Calculated properties

WPt (R-3m) by r2SCAN (remark: doubtful: it includes the strain energy of another functional's geometry) -> formation energy -0.02 eV atom⁻¹